r2SCAN run on TaP (I41md), (100) surface, NbAs-type structure, 16.6 Å slab, relaxed in the 1×1 cell, a cut that shares one atomic plane's atoms between the two sides, with Ta and P outermost on both sides, on one of the slab's two faces, for the P atom 1.47 Å below the outermost atom (remark: r2SCAN probably overstates the clean faces' magnetism; the clean faces are a reconstruction, which may need heat to form) finished: outward relaxation relative to the bulk-terminated position = 0.11 angstrom, lateral displacement relative to the bulk-terminated position = 0.13 angstrom, QTAIM atomic charge = -1.10 e, shortest phosphorus-tantalum distance = 2.4 angstrom
optB88-vdW//rev-vdW-DF2 run on reaction Ru(Me-amd)2(CO)2* → Ru(Me-amd)(CO)2* + Me-amd* on Al-terminated RuAl(100) precovered with 13.6 H per nm², 1.61 nm² cell, Me-amd: N,N'-dimethylacetamidinate (remark: the same calculation in rev-vdW-DF2 missed its lab check on clean surfaces' barriers; the barrier may be far too high, as the path may not begin at the reactant's lowest pose; any barrier to entering the layer is left out; DFT didn't follow the whole path) finished: energy of the activated complex relative to the reactant in the gas phase = -2.63 eV
r2SCAN run on amorphous In-Zn oxide (In:Zn = 1:2), O atom (bonded to 2 In and 2 Zn; 2.92 Å from the defect) at an O vacancy holding one H (charge +1; as H on metal; the missing O was bonded to 2 In and 2 Zn; nearest metals Zn at 2.0 Å, In at 2.1 Å, Zn at 2.1 Å, In at 2.5 Å and Zn at 2.9 Å) (remark: such values missed their lab check; a learned potential made the glass) finished: ¹⁷O C_Q = 3.03 MHz, quadrupolar asymmetry = 0.64
HSE06 ΔSCF on r²SCAN geometries run on non-crystalline In-Ga oxide of metal composition In:Ga = 1:1, In atom (with a share of the trapped electrons; neighbours O at 2.05, 2.23, 2.31 and 2.41 Å; nearest metal In at 2.70 Å; 3.71 Å from the defect) at interstitial H (charge -1; as a hydroxyl; nearest metals Ga at 2.3 Å, Ga at 2.6 Å, In at 2.6 Å, In at 2.9 Å and Ga at 3.1 Å) (remark: not checked against measurements; a learned potential made the glass; metals trap two of the electrons, and in HSE06 such forms are almost never as stable as charge +1; includes a lasting rearrangement of the glass; without the cell's charged background, about 0.2 eV higher per unit of positive charge) finished: indium 3d core-level binding energy minus its mean value in the film without defects = -0.33 eV
r²SCAN+rVV10 run on TiSi₂O₆ in non-crystalline form, reaction Si-O + NH3 → Si-NH2 + H-O of one molecule with one Si-O bond, for cleavage of one typical Si–O bond of length 1.6 Å, Si center bound to 4 O, departing O bound to 1 Si and 2 Ti, angles at O of 100° and 151° to the bond (remark: this method missed its lab check on reaction energies; a learned potential made the glass; other bonds change too; the search is unsure in glasses with a metal; the attacked bond doesn't fully break; includes a lasting rearrangement of the glass) finished: net reaction energy E_rxn (reference: molecule in vacuum and empty glass matrix, negative values favorable) = 0.50 eV
r²SCAN+rVV10 run on amorphous SiO2 of ordinary density, built by bond switching, reaction Si-O + H2 → Si-H + H-O of one molecule with one Si-O bond, at one 1.64 Å bond picked for a low transition state, with the attacked Si bonded to 4 O, and the leaving O to 2 Si at an angle of 129° to the bond, at the transition state (remark: the glass is a bond-switching model) finished: atoms-in-molecules (AIM) charge on the Si undergoing attack = 3.20 e, Bader charge on the leaving O atom = -1.54 e, partial charge (Bader) on the attacking H of the molecule = -0.58 e, net atomic charge of the transferred H from Bader analysis = 0.55 e
LAK on r²SCAN geometries run on non-crystalline In-Zn oxide of metal composition In:Zn = 2:1, In atom (bonded to 5 O; 3.97 Å from the defect) at two interstitial H from a split H2 (charge 0; as one H on metal and a hydroxyl; the metals nearest to either H are Zn at 1.6 Å, Zn at 1.7 Å, In at 2.6 Å, Zn at 2.6 Å and In at 2.6 Å) (remark: such values missed their lab check, which had only other elements; a learned potential made the glass) finished: indium-115 quadrupolar coupling C_Q = -65 MHz
PBEsol run on polar orthorhombic Hf₀.₅Zr₀.₅O₂ with Sn substituting for 6.25% of the cations, (111) film, +2% biaxial strain, Hf₁₅Zr₁₅Sn₂O₆₄ SQS cell, single domain, axis 1 = long axis, axis 3 ∥ P (fluorite reference) (remark: not checked against measurements) finished: stiffness tensor element c44 = 80 GPa, stiffness tensor element c55 = 59 GPa, stiffness tensor element c66 = 104 GPa
HSE06-D3//r²SCAN+rVV10 run on SF₆ on aminated monoclinic HfO₂(001) bearing 3.8 nm⁻² bridging NH₂ and 3.8 nm⁻² bridging OH, molecular adsorbate, areal density 0.95 nm⁻² (remark: not checked against measurements; the surface is metastable, as it has a lower form) finished: Ead (negative values indicate attraction to the surface) = -0.33 eV
r²SCAN+rVV10 run on Ru(0001) (clean), band of the C-C stretch of CH3 bonded to C (2 modes per cell) at the reacting site before the step ZnEt* → Zn* + Et* (earlier: ZnEt2 dissociates at its bond to Et), 1.0 nm² surface cell (remark: not checked against measurements) finished: IR intensity per cell with the field normal to the surface = 2.0 km/mol
DD-r²SCAN run on α-quartz germanium oxide (No. 152), Hᵢ–Y_Ge, ground-state configuration in each charge state (remark: not checked against measurements) finished: relaxation volume ΔV_rel of the 0 charge state = 21.5 Å^3, dE_f/dε for biaxial strain in the (001) plane, tension positive, q = 0 = -82 meV/%, strain derivative of the defect formation energy for uniaxial stress along [100] (tensile strain positive), charge state 0, minimum over defect orientations = -70 meV/%, maximum ∂E_form/∂ε over orientations, uniaxial tension along [100] with lateral relaxation, charge state 0 = 32 meV/%
HSE06 run on wurtzite gallium(III) nitride, Mg_Ga–As_N, charge 0, spin 1/2, about C3v symmetry, nucleus: Mg with 4 N at 1.99 to 2.46 Å and 1 As at 2.52 Å, part of the defect, 2.52 Å from the atom with the most spin (remark: the isotropic part lacks core polarization) finished: isotropic part of the ²⁵Mg hyperfine tensor = 5.84 MHz, ²⁵Mg axial hyperfine parameter b (A∥ = a + 2b) = -1.64 MHz